At the r2SCAN+U level, rhombohedral NiCoAl2O6 [R3] shows a theoretical density of 5.02 g/cm³.
At the PBE level, tetragonal LiRhPtAl4 [P4/mmm] shows a theoretical density of 6.37 g/cm³, a cohesive energy Ec of 4.57 eV/atom and a DOS at EF of 0.40 per eV per atom.
At the PBE level, orthorhombic Rb2ZrSe3 [Cmc2_1] shows a theoretical density of 3.83 g/cm³, an energy relative to the most stable decomposition products of -161 meV/atom and a cohesive energy Ec of 3.97 eV/atom.
At the HSE06 level, trigonal NaLi5(CO3)3 [P3_1] shows a theoretical density of 2.25 g/cm³ and an energy relative to the most stable decomposition products of 22 meV/atom.